Computed values

## In3NP2 (#156), N-site Si, site fraction 1/4
rev-vdW-DF2 results
theoretical gap between filled and empty levels: 0.000 eV

## ordered In0.125Ga0.875As (#1), neutral vacancy on the Ga sublattice (site 7 of 7), 32-atom supercell
PBE+rVV10L results
theoretical gap between filled and empty levels: 0.000 eV

## BiSb5Se3Te6 (#8)
PBEsol+D3(BJ) results
theoretical gap between filled and empty levels: 0.000 eV

## 2H-Se2W, W-site Sb, site fraction 1/8
hybrid DFT (HSE06) results
remark: doubtful: the step to a band edge, which was taken from another method's bands, may not hold here
theoretical gap between filled and empty levels: 0.000 eV

## cinnabar HgTe, neutral Hg interstitial, +2.25% biaxial strain in the (0001) plane, 24-atom supercell
PBE+D3 results
theoretical gap between filled and empty levels: 0.000 eV

## Mo3RbTe3 (#176), Rb-site Cs, site fraction 1/4
hybrid DFT (HSE06) results
theoretical gap between filled and empty levels: 0.000 eV

## SnMoS4 (P-6m2), Cu substituting for Sn, 1 in 4
DFT (LDA) results
theoretical gap between filled and empty levels: 0.000 eV

## zinc-blende SiGe (F-43m), Bi substituting for Si, 12.5% Bi
AM05 results
theoretical gap between filled and empty levels: 0.000 eV

## AlGaIn2P4 (#160), P-site Te (next to 1 Ga and 3 In), dopant: Te, 25%
MS2 results
theoretical gap between filled and empty levels: 0.000 eV

## rock-salt SrTe (#225), Sr-site Hg, site fraction 1/16
HSE06@PBE results
theoretical gap between filled and empty levels: 1.252 eV

## Cu2GeSe3 (#9)
DFT (r2SCAN) results
theoretical gap between filled and empty levels: 0.074 eV

## S2SeTeW2 (#156), neutral S interstitial, 24-atom supercell
r2SCAN+D3(BJ) results
remark: doubtful: the cells may differ in a second way, such as a distortion that only some of them made, so their differences needn't come from the stated change
theoretical gap between filled and empty levels: 0.000 eV

## ordered W0.5Mo0.5Te2 (#187), neutral Te on the Mo site, 24-atom supercell
DFT (LDA) results
theoretical gap between filled and empty levels: 0.000 eV

## Ge6Si5Sn (#156), Si-site Bi (site 2 of 5), site fraction 1/20
DFT (LDA) results
theoretical gap between filled and empty levels: 0.000 eV

## Mo2SSe3 (P3m1), neutral S vacancy, 24-atom cell
DFT (LDA) results
theoretical gap between filled and empty levels: 0.079 eV

## In3Ga3PAs5 (Pmm2)
PBEsol+D3 results
theoretical gap between filled and empty levels: 0.165 eV

## CoLi2O4Ti (#12)
hybrid DFT (HSE06) results
theoretical gap between filled and empty levels: 2.367 eV
largest spin moment on one atom: 0.894 μB

## CrF3 (#167), neutral vacancy on the F sublattice, 32-atom supercell
DFT-PBEsol results
theoretical gap between filled and empty levels: 0.132 eV

## Si2Sn (#156)
DFT-PBEsol results
theoretical gap between filled and empty levels: 0.024 eV

## AsGa (#119), biaxially strained by +1% in the (001) plane
DFT-PBE results
theoretical gap between filled and empty levels: 0.000 eV

## NiCu2 (Fm-3m), Mn substituting for Ni, 1 in 8
DFT (LDA) results
remark: doubtful: the moment doesn't fit the electron count, so bands are partly filled on this k-mesh
theoretical gap between filled and empty levels: 0.000 eV

## ordered Sn0.2Si0.8C (#82), neutral vacancy on the Si sublattice, 30-atom supercell
HSE06+D3(BJ) results
theoretical gap between filled and empty levels: 1.152 eV
net spin moment of the cell: 2 μB
largest spin moment on one atom: 0.390 μB

## Hg3MgO6Zn2 (#156)
rVV10 results
theoretical gap between filled and empty levels: 0.000 eV

## GeS (#160), biaxially strained by -3% in the (0001) plane
mBJ results
theoretical gap between filled and empty levels: 0.143 eV